Calculated properties

formula; symmetry; case; functional; remark; isotropic ⁷⁵As hyperfine coupling a [MHz]; axial ⁷⁵As hyperfine coupling b (A∥ = a + 2b) [MHz]
zinc blende GaAs; F-43m; silicon–vacancy complex (Si_Ga–V_Ga), charge 0, spin 1, about C1 symmetry, nucleus: As with 1 Si at 2.36 Å and 2 Ga at 2.46 to 2.48 Å, 3.9 Å from the atom with the most spin; hybrid DFT (HSE06); "the ground state is unsure; rough, as it's sensitive to the k-mesh; the isotropic part lacks core polarization; in a test radical the isotropic part was over 25% off the all-electron value"; 57.4; 8.20